DFT results

DFT-PBEsol gives OsK2Cl4Br2 (Imm2) a lattice constant a of 7.046 Å, a cell parameter along the b axis of 9.784 Å, a c-axis lattice parameter of 6.994 Å, a ρ of 3.927 g/cc, a mean nearest-neighbour distance of 2.615 Å and a shortest bond length from Os to its first coordination sphere of 2.323 Å.
DFT-PBE predicts that Hf2MoCN2 (Imm2) has a ΔEf of -1.10 eV atom⁻¹.
DFT-PBEsol predicts that LaLuO3 (lanthanum lutetium oxide) (R-3c) (pressurized to 4 GPa) has a relative volume change of -2.664 %.
DFT-PBE predicts that a two-dimensional crystal of Sb2SeTe2 (ε_biax = +1% in plane) has a valence band maximum below the vacuum level of 5.09 eV.
DFT (LDA) predicts that MoTi (Cmmm) ([001] axis strained uniaxially by +2%) has a mean density of states in a window of roughly ±0.2 eV centred on EF of 1.177 states/eV per atom, an average Fermi velocity of 4.601 10⁵ m/s, an E_strained − E_unstrained of 2.751 meV/atom and an applied uniaxial stress (σ > 0 for tension) of 3.087 GPa.
PET-OMAD-S (machine-learned potential) gives SnZnPb3S5 (I4mm) (remark: without LO-TO splitting) a maximum zone-center phonon frequency (no LO-TO splitting) of 320 cm-1.
DFT-r2SCAN predicts that Ni2LuSi2 (I4/mmm) (ε_biax = -1% in the (001) plane) has an out-of-plane strain ε⊥ for the (001) orientation of 0.909 %.
DFT-PBEsol predicts that Pb4SSe3 (P4/mmm) (-3% uniaxial strain along [001]) has an average transverse strain of 0.167 %.
DFT-PBEsol gives GaCuPCl (R3m) ([0001] axis strained uniaxially by +4.5%) a volume per atom of 20.7 Å3/atom.
DFT-r2SCAN gives BaCaTa2O6 (I-42m) (on the lattice of SrCaTa2O6) a mean density of states in a window of roughly ±0.2 eV centred on EF of 0.251 states/eV per atom.
GW (G0W0 from PBE) predicts that cubic BaTiO3 (Pm-3m) has a computed energy gap of 2.92 eV. As measured, BaTiO3 (Pm-3m) has a band gap of 3.41 eV (thermal gap from high-temperature equilibrium conductivity (above 600 C), conductivity minimum vs PO2).
DFT-PBE gives RuCoPdNi (Pmmm) (+3% biaxial strain in the (001) plane, other dimensions held) a computed energy gap of 0.00 eV.
DFT-PBEsol gives Cd3Pd (Pm-3m) (remark: doubtful) a mean density of states in a window of roughly ±0.2 eV centred on EF of 0.306 states/eV per atom.
DFT-PBEsol gives TaNbGe2 (Pmm2) a ρ of 10.50 g/cc, a mean nearest-neighbour distance of 2.707 Å, a lattice constant a of 2.934 Å, a cell parameter along the b axis of 4.113 Å, a c-axis lattice parameter of 5.493 Å and an average of the 12 shortest interatomic distances from the Nb site of 2.881 Å.
DFT-r2SCAN predicts that pyrochlore Zr2Lu2O7 (remark: doubtful) has a hole effective mass (harmonic mean over directions) of 1.243 mₑ.
DFT-PBE predicts that RbNaSe (Cmcm) has a ρ of 2.928 g/cc, a mean nearest-neighbour distance of 2.983 Å, a lattice constant a of 6.728 Å, a cell parameter along the b axis of 8.642 Å, a c-axis lattice parameter of 7.313 Å and an average of the 2 shortest interatomic distances from the Na site of 2.787 Å.
DFT-r2SCAN gives Ti3TaSi4 (Pmmm) (pressurized to 3 GPa) a volume per atom of 14.5 Å3/atom.
SevenNet-l3i5 (machine-learned potential) gives LuLaF6 (P2/m) a lowest zone-center optical phonon frequency (negative if imaginary) of -72.66 cm-1.
WC gives RbAlO2 (rubidium aluminate) (Fd-3m) (same cell size and shape as CsAlO2) a bulk modulus of 85 GPa.
MACE-MPA-0 (machine-learned potential) gives NiFe2Mn3 (Pmm2) a bulk modulus of 135 GPa.
DFT-PBEsol predicts that ReMoS2Te2 (Imm2) (ε_biax = -1% in the (010) plane) has a volume per atom of 21.1 Å3/atom.
DFT-PBEsol predicts that Ga2InPAs2 (P3m1) has a volume per atom of 23.6 Å3/atom.
PET-OMAD-S (machine-learned potential) gives a sheet of GeTaVS6 (+6% uniaxial strain in its plane, at right angles to a shortest lattice vector, other dimensions held) an E_strained − E_unstrained of 15.58 meV/atom and a uniaxial stress (tension positive) of 3.105 N/m.
PET-OMAD-S (machine-learned potential) gives NbGe2 (niobium digermanide) (I4/mmm) (initial structure: MoSi2 type) a lowest zone-center optical phonon frequency (negative if imaginary) of 160.0 cm-1.
DFT-r2SCAN predicts that SnCs2PCl (P-6m2) has a mean density of states in a window of roughly ±0.2 eV centred on EF of 0.471 states/eV per atom.
DFT-PBEsol predicts that Hf3ZrC4 (Cmmm) (+3% uniaxial strain along [100], other dimensions held) has a mean density of states in a window of roughly ±0.2 eV centred on EF of 0.148 states/eV per atom and an applied uniaxial stress (σ > 0 for tension) of 13.64 GPa.
WC gives CoLi2Se2 (P-4m2) (remark: not the ground state) a computed energy gap of 0.00 eV.
DFT-PBEsol predicts that Al3In2N5 (R3m) (ε_biax = +1% in the (0001) plane) has an electron band mass of 0.16 mₑ.
DFT-PBEsol gives HfTa2ZrSi4 (Pmm2) (+3% biaxial strain in the (001) plane) a mean density of states in a window of roughly ±0.2 eV centred on EF of 0.410 states/eV per atom.
DFT-PBEsol gives Ge6S5Se (P2/m) a ΔEf of -0.29 eV atom⁻¹.
DFT-PBEsol gives NbBa2YO6 (P4/mmm) a lowest zone-center optical phonon frequency (negative if imaginary) of -287.4 cm-1.
DFT (LDA) predicts that TiReS2Se2 (P3m1) (pressurized to 1.5 GPa) has a volume per atom of 18.1 Å3/atom.